According to ωB97X-D3(BJ), gaseous Ru(CH3)2Cl2 has a total dipole moment of 1.45 D.
At the ωB97X-D3(BJ) level, gaseous Mo(N(CH3)2)Cp(CO)3 shows a total dipole moment of 2.89 D.
At the ωB97X-D3(BJ) level, gaseous Al(GeH3)(CH3)2 shows a total dipole moment of 1.67 D.
According to rev-vdW-DF2, gaseous CB4F6O (SMILES [O+]#C[B-](B(F)F)(B(F)F)B(F)F) (from the P21/c structure with 8 formula units per primitive unit cell) has a permanent dipole moment of 1.98 D, a lowest harmonic vibrational frequency of 32 cm-1, an average boron–fluorine bond length of 1.336 Å, an average boron–carbon bond length of 1.488 Å and a mean B-B bond length of 1.706 Å.
According to ωB97M-V without VV10//ωB97X-D3(BJ), gaseous S(NHMe)(NEtMe) (name: (ethylmethylamido)(methylamido)sulfur) has a permanent dipole moment of 2.49 D.
According to rev-vdW-DF2, gaseous Zn2(C17H32N3)2(Et)2 (C17H32N3 has SMILES CCN(CC)C(=NC1CCCCC1)[N-]C1CCCCC1) (from the crystal with space group P-1) has a permanent dipole moment of 4.36 D, a lowest harmonic vibrational frequency of 16 cm-1, an average zinc–nitrogen bond length of 2.004 Å and an average zinc–carbon bond length of 1.979 Å.
According to rev-vdW-DF2, gaseous Mn(C3HF4)(CO)5 (C3HF4 has SMILES FC(F)=[C-]C(F)F) (from the P21/c structure with 4 formula units per primitive unit cell) has a permanent dipole moment of 1.18 D, a lowest harmonic vibrational frequency of 13 cm-1 and an average manganese–carbon bond length of 1.886 Å.
At the ωB97X-D3(BJ) level, gaseous Ta(SiClF2)(CH3)3Cl shows a total dipole moment of 4.04 D.